CaAl2SiN4 [I-42m] / DD-r2SCANH / calculated band gap Eg: 5.4 eV
Sr3Ag2O5 [I-4m2] / DFT-HSE06 / calculated band gap Eg: 0.0 eV
ZrTeSe [P3m1] / DFT-HSE06 / calculated band gap Eg: 0.3 eV
pyrochlore Y2Ti2O7 / PBE0 / calculated band gap Eg: 5.3 eV